DFT results

formula	system	theory	remark	result
Si–O glass (33.3 at.% Si and 66.7 at.% O)	C_i, mean over sites	HSE06	this method failed its lab check; a learned potential made the glass; HSE06 spreads holes too much in silica	defect U_eff, charge state +1 -0.24 eV; defect U_eff, charge state 0 3.41 eV; defect U_eff, charge state -1 1.10 eV
Ta–O glass (28.6 at.% Ta and 71.4 at.% O)	H_O, mean over sites	HSE06	this method failed its lab check; a learned potential made the glass	defect U_eff, charge state 0 0.21 eV